Computed values

- Ni2MnGeO6 (R3): r2SCAN+U mean Bader atomic volume of nickel 8.5 Å³, mean Bader atomic volume of manganese 6.8 Å³, mean Bader atomic volume of germanium 6.2 Å³, mean Bader atomic volume of oxygen 10.7 Å³
- hexagonal V4CoGaC2 (P-6m2): DFT (r2SCAN) mean Bader atomic volume of vanadium 9.2 Å³, mean Bader atomic volume of cobalt 15.5 Å³, mean Bader atomic volume of gallium 17.3 Å³, mean Bader atomic volume of carbon 10.3 Å³
- monoclinic Sc3GaO (C2/m): DFT (r2SCAN) mean Bader atomic volume of scandium 14.0 Å³, mean Bader atomic volume of gallium 33.2 Å³, mean Bader atomic volume of oxygen 12.7 Å³
- Tb2Ni2Zn (Immm): DFT (r2SCAN) mean Bader atomic volume of terbium 17.9 Å³, mean Bader atomic volume of nickel 18.4 Å³, mean Bader atomic volume of zinc 18.3 Å³